Simulation summary

| Formula | Symmetry | Method | Density-of-states mass of conduction electrons [m_0] | Effective density of states in the conduction band at 300 K [cm⁻³] | Energy offset of the second conduction band from the first [eV] | m<sub>h</sub>* [m_0] | Density of states effective mass of holes [m_0] | Effective density of states in the valence band at 300 K [cm⁻³] |
|---|---|---|---|---|---|---|---|---|
| Li<sub>4</sub>Y<sub>3</sub>SbSe<sub>8</sub> | R-3m, no. 166 | r²SCAN | 1.1 | 3e+19 | 0.00 | 0.60 | 1.9 | 6.3e+19 |